DFT results

SnSi4C5 (P3m1, No. 156), under biaxial strain of +1.5% in the (11-20) plane; GGA-PBE; total energy per atom referenced to zero strain: 7.451 meV per atom; average in-plane stress (tensile positive): 6.728 GPa
Ge5Si3C2 (R3m, No. 160), under biaxial strain of -1.5% in the (0001) plane; GGA-PBEsol (remark: doubtful); total energy per atom referenced to zero strain: 3.774 meV per atom
alpha-CsCl, under biaxial strain of +1.5% in the (110) plane; PET-OMAD-S+D3(BJ) (machine-learned potential); total energy per atom referenced to zero strain: 1.829 meV per atom; average in-plane stress (tensile positive): 0.591 GPa
Pd2EuGe2 (P4/nmm, No. 129), under biaxial strain of -0.75% in the (110) plane; PET-OMat-S (machine-learned potential); total energy per atom referenced to zero strain: 0.547 meV per atom; average in-plane stress (tensile positive): -0.586 GPa